First-principles data

| compound | space group | case | functional | remark | result |
|---|---|---|---|---|---|
| monoclinic Ta4MoC5 | C2/m | - | PBEsol | - | mean distance from the Mo site to its 6 nearest neighbours 2.222 Å |
| Bi2Br3I3 | - | sheet, +4.8% uniaxial strain in its plane, at right angles to a shortest lattice vector, other dimensions held | r2SCAN | doubtful | electron affinity 4.18 eV |
| NaBiTi2O6 | C2/m | -2% biaxial strain in the (100) plane | r2SCAN | - | electron effective mass 1.57 m_e |
| tetragonal TiTaRu2 | P4/mmm | - | PET-OMat-S (machine-learned potential) | - | shear modulus (Hill average) 73.66 GPa; Young's modulus (Hill average) 199.3 GPa; elastic constant C11 327.1 GPa; elastic constant C12 153.8 GPa; elastic constant C13 194.4 GPa; elastic constant C33 288.6 GPa |
| orthorhombic ScTaO4 | Cmmm | keeping the YTaO4 lattice | MACE-MPA-0 (machine-learned potential) | - | lowest optical phonon at the zone centre (negative if imaginary) -141.2 cm⁻¹ |
| tetragonal PbCaZr2O6 | P4/mmm | - | PBEsol | - | lattice constant a 4.116 Å; lattice constant c 8.242 Å; density 6.252 g/cm³; mean distance to the nearest neighbour 2.219 Å |
| LiCr2InF8 | I422 | -2.4% biaxial strain in the (001) plane | PBE | - | magnetic moment 0.67 μB/atom |
| SnPI | P3m1 | - | PBE+D3(BJ) | - | formation energy -0.16 eV/atom |